Computed values

- Al substituting for Ni at the coincidence interface of NiAl(110) with two sheets of graphene, most stable site, one antisite atom per 1.04 nm², matched at 9:20 surface cells, rotated by 30°, graphene strained by 0.8% and -1.2%: r²SCAN+rVV10 (remark: an idealized interface, with no sites tried inside the graphene) distance from the Al antisite atom to the nearest other Al atom 2.64 Å, shortest Al-Ni interatomic distance around the antisite 2.70 Å, shortest Al-C interatomic distance around the antisite 3.35 Å, Al-antisite Bader charge 0.18 e, volume of the Voronoi cell centred on the Al antisite atom 18.0 Å^3